amorphous multicomponent oxide with In, Ga and Zn cations in a mole ratio of 1:1:4, Ga atom (bonded to 4 O; 3.08 Å from the defect) at an O vacancy (charge +2; the missing O was bonded to 1 Ga and 3 Zn; nearest metals Zn at 2.2 Å, Zn at 2.4 Å, Ga at 2.4 Å, Zn at 2.6 Å and Ga at 3.1 Å) by r2SCAN meta-GGA (remark: not checked against measurements; a learned potential made the glass; without the cell's charged background, about 0.2 eV higher per unit of positive charge; with the core hole its sign may differ) -> initial-state contribution to the Ga 1s binding energy shift from the average over Ga atoms in the defect-free film 0.36 eV, Ga 1s BE shift (initial state only, same atom, defective minus pristine) 0.03 eV
amorphous In-Ga-Zn oxide (In:Ga:Zn = 1:2:1), Ga atom (with a share of the trapped electrons; neighbours O at 1.90, 1.96 and 2.08 Å; nearest metal Zn at 2.38 Å; 4.02 Å from the defect) at an O vacancy holding one H (charge -1; as H on metal; the missing O was bonded to 1 In, 2 Ga and 1 Zn; nearest metals Zn at 1.8 Å, In at 2.2 Å, Ga at 2.4 Å, Ga at 3.1 Å and Zn at 3.4 Å) by r2SCAN meta-GGA (remark: not checked against measurements; a learned potential made the glass; it may ionize in a larger cell; metals trap two of the electrons, and in HSE06 such forms are almost never as stable as charge +1; without the cell's charged background, about 0.2 eV higher per unit of positive charge; with the core hole its sign may differ) -> initial-state contribution to the Ga 1s binding energy shift from the average over Ga atoms in the defect-free film -0.04 eV, Ga 1s BE shift (initial state only, same atom, defective minus pristine) -0.22 eV
amorphous multicomponent oxide with In, Ga and Zn cations in a mole ratio of 4:1:1, Ga atom (bonded to 4 O; to 5 O without the defect; 2.85 Å from the defect) at an O vacancy (charge 0; the missing O was bonded to 2 In and 1 Ga; nearest metals In at 1.6 Å, In at 1.8 Å, Ga at 2.8 Å, In at 3.2 Å and In at 3.9 Å) by r2SCAN meta-GGA (remark: not checked against measurements; a learned potential made the glass; includes a lasting rearrangement of the glass; with the core hole its sign may differ) -> initial-state contribution to the Ga 1s binding energy shift from the average over Ga atoms in the defect-free film 0.18 eV, Ga 1s BE shift (initial state only, same atom, defective minus pristine) 0.34 eV
low-density amorphous InGaZnO4 (5.24 g/cm³), Ga atom (bonded to 5 O; 3.59 Å from the defect) at interstitial H (charge -1; as a hydroxyl; nearest metals Zn at 2.4 Å, In at 2.7 Å, Zn at 2.8 Å, In at 2.9 Å and In at 2.9 Å) by r2SCAN meta-GGA (remark: not checked against measurements; a learned potential made the glass; it may ionize in a larger cell; metals trap two of the electrons, and in HSE06 such forms are almost never as stable as charge +1; without the cell's charged background, about 0.2 eV higher per unit of positive charge; with the core hole its sign may differ) -> initial-state contribution to the Ga 1s binding energy shift from the average over Ga atoms in the defect-free film 0.47 eV, Ga 1s BE shift (initial state only, same atom, defective minus pristine) 0.01 eV
amorphous multicomponent oxide with In, Ga and Zn cations in a mole ratio of 2:3:1, Ga atom (bonded to 5 O; 3.39 Å from the defect) at an O vacancy holding one H (charge -1; as H on metal; the missing O was bonded to 1 In, 2 Ga and 1 Zn; nearest metals Zn at 1.5 Å, Ga at 1.8 Å, Ga at 2.1 Å, Zn at 2.6 Å and In at 3.6 Å) by r2SCAN meta-GGA (remark: not checked against measurements; a learned potential made the glass; metals trap two of the electrons, and in HSE06 such forms are almost never as stable as charge +1; without the cell's charged background, about 0.2 eV higher per unit of positive charge; with the core hole its sign may differ) -> initial-state contribution to the Ga 1s binding energy shift from the average over Ga atoms in the defect-free film 0.30 eV, Ga 1s BE shift (initial state only, same atom, defective minus pristine) 0.38 eV
amorphous Ga-Zn oxide (Ga:Zn = 5:1), Ga atom (bonded to 4 O; 3.20 Å from the defect) at an O vacancy (charge +2; the missing O was bonded to 3 Ga and 1 Zn; nearest metals Ga at 2.1 Å, Ga at 2.3 Å, Ga at 2.8 Å, Zn at 2.9 Å and Ga at 3.1 Å) by r2SCAN meta-GGA (remark: not checked against measurements; a learned potential made the glass; includes a lasting rearrangement of the glass; without the cell's charged background, about 0.2 eV higher per unit of positive charge; with the core hole its sign may differ) -> initial-state contribution to the Ga 1s binding energy shift from the average over Ga atoms in the defect-free film 0.10 eV, Ga 1s BE shift (initial state only, same atom, defective minus pristine) 0.35 eV
amorphous multicomponent oxide with In, Ga and Zn cations in a mole ratio of 1:3:2, Ga atom (bonded to 5 O; to 4 O without the defect; 3.84 Å from the defect) at an O vacancy holding one H (charge -1; as H on metal; the missing O was bonded to 1 In, 1 Ga and 1 Zn; nearest metals Zn at 1.8 Å, In at 2.3 Å, Ga at 2.8 Å, Zn at 3.2 Å and Ga at 3.5 Å) by r2SCAN meta-GGA (remark: not checked against measurements; a learned potential made the glass; metals trap two of the electrons, and in HSE06 such forms are almost never as stable as charge +1; includes a lasting rearrangement of the glass; without the cell's charged background, about 0.2 eV higher per unit of positive charge; with the core hole its sign may differ) -> initial-state contribution to the Ga 1s binding energy shift from the average over Ga atoms in the defect-free film -0.21 eV, Ga 1s BE shift (initial state only, same atom, defective minus pristine) -0.09 eV
amorphous indium gallium oxide with an atomic In:Ga ratio of 1:1, Ga atom (bonded to 5 O; to 4 O without the defect; 2.54 Å from the defect) at interstitial H (charge -1; as a hydroxyl; nearest metals Ga at 2.5 Å, In at 2.7 Å, Ga at 2.8 Å, In at 3.1 Å and Ga at 3.3 Å) by r2SCAN meta-GGA (remark: not checked against measurements; a learned potential made the glass; it may ionize in a larger cell; metals trap two of the electrons, and in HSE06 such forms are almost never as stable as charge +1; includes a lasting rearrangement of the glass; without the cell's charged background, about 0.2 eV higher per unit of positive charge; with the core hole its sign may differ) -> initial-state contribution to the Ga 1s binding energy shift from the average over Ga atoms in the defect-free film 0.05 eV, Ga 1s BE shift (initial state only, same atom, defective minus pristine) -0.16 eV
non-crystalline Ga2O3, Ga atom (bonded to 4 O; to 5 O without the defect; 3.41 Å from the defect) at an O vacancy (charge 0; the missing O was bonded to 3 Ga; nearest metals Ga at 1.3 Å, Ga at 1.8 Å, Ga at 1.9 Å, Ga at 3.2 Å and Ga at 3.4 Å) by r2SCAN meta-GGA (remark: not checked against measurements; a learned potential made the glass; includes a lasting rearrangement of the glass; with the core hole its sign may differ) -> initial-state contribution to the Ga 1s binding energy shift from the average over Ga atoms in the defect-free film 0.12 eV, Ga 1s BE shift (initial state only, same atom, defective minus pristine) 0.24 eV
amorphous indium gallium oxide with an atomic In:Ga ratio of 3:1, Ga atom (bonded to 4 O; 3.71 Å from the defect) at interstitial H (charge -1; as H on metal; nearest metals In at 1.8 Å, In at 1.9 Å, Ga at 2.8 Å, Ga at 3.0 Å and Ga at 3.7 Å) by r2SCAN meta-GGA (remark: not checked against measurements; a learned potential made the glass; usually not the lowest form at this charge; without the cell's charged background, about 0.2 eV higher per unit of positive charge; with the core hole its sign may differ) -> initial-state contribution to the Ga 1s binding energy shift from the average over Ga atoms in the defect-free film -0.05 eV, Ga 1s BE shift (initial state only, same atom, defective minus pristine) -0.13 eV
amorphous Ga-Zn oxide (Ga:Zn = 1:2), Ga atom (bonded to 4 O; 2.36 Å from the defect) at interstitial H (charge +1; as a hydroxyl; nearest metals Ga at 2.4 Å, Zn at 2.4 Å, Zn at 2.4 Å, Zn at 2.7 Å and Zn at 2.9 Å) by r2SCAN meta-GGA (remark: not checked against measurements; a learned potential made the glass; includes a lasting rearrangement of the glass; without the cell's charged background, about 0.2 eV higher per unit of positive charge; with the core hole its sign may differ) -> initial-state contribution to the Ga 1s binding energy shift from the average over Ga atoms in the defect-free film 0.09 eV, Ga 1s BE shift (initial state only, same atom, defective minus pristine) 0.19 eV
amorphous indium gallium oxide with an atomic In:Ga ratio of 2:1, Ga atom (bonded to 4 O; 3.60 Å from the defect) at an O vacancy holding two H (charge +2; as one H on metal and a hydroxyl; the missing O was bonded to 3 In and 1 Ga; nearest metals In at 2.1 Å, Ga at 2.1 Å, In at 2.4 Å, In at 2.6 Å and In at 3.3 Å) by r2SCAN meta-GGA (remark: not checked against measurements; a learned potential made the glass; without the cell's charged background, about 0.2 eV higher per unit of positive charge; with the core hole its sign may differ) -> initial-state contribution to the Ga 1s binding energy shift from the average over Ga atoms in the defect-free film 0.26 eV, Ga 1s BE shift (initial state only, same atom, defective minus pristine) -0.01 eV
amorphous multicomponent oxide with In, Ga and Zn cations in a mole ratio of 2:1:1, Ga atom (bonded to 5 O; 3.33 Å from the defect) at interstitial H (charge -1; as a hydroxyl; nearest metals Zn at 2.5 Å, Zn at 2.6 Å, In at 2.6 Å, In at 2.8 Å and Ga at 2.8 Å) by r2SCAN meta-GGA (remark: not checked against measurements; a learned potential made the glass; metals trap two of the electrons, and in HSE06 such forms are almost never as stable as charge +1; includes a lasting rearrangement of the glass; without the cell's charged background, about 0.2 eV higher per unit of positive charge; with the core hole its sign may differ) -> initial-state contribution to the Ga 1s binding energy shift from the average over Ga atoms in the defect-free film 0.37 eV, Ga 1s BE shift (initial state only, same atom, defective minus pristine) 0.04 eV
amorphous In-Ga-Zn oxide (In:Ga:Zn = 4:2:3), Ga atom (bonded to 4 O; 3.42 Å from the defect) at interstitial H (charge -1; as H on metal; nearest metals In at 2.0 Å, In at 2.0 Å, In at 2.3 Å, Zn at 3.0 Å and Zn at 3.0 Å) by r2SCAN meta-GGA (remark: not checked against measurements; a learned potential made the glass; usually not the lowest form at this charge; includes a lasting rearrangement of the glass; without the cell's charged background, about 0.2 eV higher per unit of positive charge; with the core hole its sign may differ) -> initial-state contribution to the Ga 1s binding energy shift from the average over Ga atoms in the defect-free film -0.04 eV, Ga 1s BE shift (initial state only, same atom, defective minus pristine) -0.03 eV
amorphous multicomponent oxide with In, Ga and Zn cations in a mole ratio of 2:2:1, Ga atom (bonded to 5 O; 3.21 Å from the defect) at interstitial H (charge +1; as a hydroxyl; nearest metals Ga at 2.5 Å, In at 2.7 Å, Ga at 2.8 Å, Zn at 2.8 Å and In at 2.9 Å) by r2SCAN meta-GGA (remark: not checked against measurements; a learned potential made the glass; without the cell's charged background, about 0.2 eV higher per unit of positive charge; with the core hole its sign may differ) -> initial-state contribution to the Ga 1s binding energy shift from the average over Ga atoms in the defect-free film -0.28 eV, Ga 1s BE shift (initial state only, same atom, defective minus pristine) 0.11 eV
amorphous In-Ga-Zn oxide (In:Ga:Zn = 1:4:1), Ga atom (bonded to 5 O; 2.83 Å from the defect) at an O vacancy holding one H (charge +1; as H on metal; the missing O was bonded to 3 Ga; nearest metals Ga at 1.8 Å, Ga at 2.3 Å, Ga at 2.8 Å, Ga at 3.0 Å and Ga at 3.1 Å) by r2SCAN meta-GGA (remark: not checked against measurements; a learned potential made the glass; without the cell's charged background, about 0.2 eV higher per unit of positive charge; with the core hole its sign may differ) -> initial-state contribution to the Ga 1s binding energy shift from the average over Ga atoms in the defect-free film 0.07 eV, Ga 1s BE shift (initial state only, same atom, defective minus pristine) -0.09 eV